{"compound": "fluorine adatom on a clean nickel (100) surface", "system": "1.04 adsorbates per nm²", "method": "rev-vdW-DF2", "d_min(F_ads-Ni_surf) [Å]": 2.17}